Computed values

Task: estimate the r2SCAN with HSE06's shift result for amorphous Hf60Zr40 oxide (remark: a learned potential made the glass).
Answer: computed Tauc-plot optical bandgap 5.197 eV and n at 633 nm 2.145

Task: estimate the r2SCAN+rVV10 result for amorphous Sb35Se35Te30 (remark: a learned potential made the glass; this method failed its lab check; its conductivities tend to be low).
Answer: harmonic (Allen-Feldman) thermal conductivity at 100 K 0.149 W m⁻¹ K⁻¹, harmonic (Allen-Feldman) thermal conductivity at 150 K 0.157 W m⁻¹ K⁻¹, harmonic (Allen-Feldman) thermal conductivity at 200 K 0.160 W m⁻¹ K⁻¹, harmonic (Allen-Feldman) thermal conductivity at 250 K 0.161 W m⁻¹ K⁻¹, harmonic (Allen-Feldman) thermal conductivity at 400 K 0.163 W m⁻¹ K⁻¹ and harmonic (Allen-Feldman) thermal conductivity at 500 K 0.163 W m⁻¹ K⁻¹

Q: What does r2SCAN+rVV10 give for glassy Si0.88P0.12O2.06 (remark: a learned potential made the glass)?
A: The specific heat capacity in the harmonic approximation at 500 K is 0.966 J g⁻¹ K⁻¹ and the specific heat capacity in the harmonic approximation at 600 K is 1.03 J g⁻¹ K⁻¹.

Task: estimate the r2SCAN+rVV10 result for glassy Ge0.22Te0.55Se0.23 (remark: a learned potential made the glass).
Answer: mean Born effective charge (BEC) on germanium atoms 2.32 e, mean Born effective charge (BEC) on selenium atoms -1.64 e and mean Born effective charge (BEC) on tellurium atoms -0.24 e

Task: estimate the r2SCAN+rVV10 result for glassy Zn0.66In0.29Si0.05O1.195 (remark: a learned potential made the glass).
Answer: specific heat capacity in the harmonic approximation at 500 K 0.514 J g⁻¹ K⁻¹ and specific heat capacity in the harmonic approximation at 600 K 0.528 J g⁻¹ K⁻¹

Q: What does r2SCAN give for melt-quenched amorphous Co0.59Y0.25B0.16 (remark: a learned potential made the glass)?
A: The specific heat capacity in the harmonic approximation at 500 K is 0.406 J g⁻¹ K⁻¹ and the specific heat capacity in the harmonic approximation at 600 K is 0.412 J g⁻¹ K⁻¹.

Task: estimate the r2SCAN+rVV10 result for glassy Zn0.65Ge0.25Ga0.1O1.3 (remark: a learned potential made the glass).
Answer: mean Born effective charge (BEC) on gallium atoms 2.90 e, mean Born effective charge (BEC) on germanium atoms 3.33 e, mean Born effective charge (BEC) on oxygen atoms -1.92 e and mean Born effective charge (BEC) on zinc atoms 2.13 e

Q: What does r2SCAN+rVV10 give for glassy Ta0.6Si0.4O2.3 (remark: a learned potential made the glass)?
A: The specific heat capacity in the harmonic approximation at 500 K is 0.442 J g⁻¹ K⁻¹ and the specific heat capacity in the harmonic approximation at 600 K is 0.463 J g⁻¹ K⁻¹.

Task: estimate the r2SCAN result for amorphous Co87Nb13 (remark: a learned potential made the glass; some cells are partly ordered).
Answer: specific heat capacity in the harmonic approximation at 500 K 0.383 J g⁻¹ K⁻¹ and specific heat capacity in the harmonic approximation at 600 K 0.386 J g⁻¹ K⁻¹

Q: What does r2SCAN+rVV10 give for glassy Ag0.1Ge0.23Sb0.11Te0.56 (remark: a learned potential made the glass)?
A: The specific heat capacity in the harmonic approximation at 100 K is 0.182 J g⁻¹ K⁻¹, the specific heat capacity in the harmonic approximation at 150 K is 0.202 J g⁻¹ K⁻¹, the specific heat capacity in the harmonic approximation at 200 K is 0.210 J g⁻¹ K⁻¹, the specific heat capacity in the harmonic approximation at 250 K is 0.214 J g⁻¹ K⁻¹, the specific heat capacity in the harmonic approximation at 300 K is 0.216 J g⁻¹ K⁻¹ and the specific heat capacity in the harmonic approximation at 400 K is 0.219 J g⁻¹ K⁻¹.

Q: What does r2SCAN give for melt-quenched amorphous Ti0.58Mo0.24W0.06Si0.12 (remark: a learned potential made the glass)?
A: The specific heat capacity in the harmonic approximation at 500 K is 0.371 J g⁻¹ K⁻¹ and the specific heat capacity in the harmonic approximation at 600 K is 0.374 J g⁻¹ K⁻¹.

Task: estimate the r2SCAN+rVV10 result for amorphous Si67P28K5 oxide (remark: a learned potential made the glass; the cells have voids).
Answer: ε_∞ 2.21 and static dielectric constant ε_0 4.55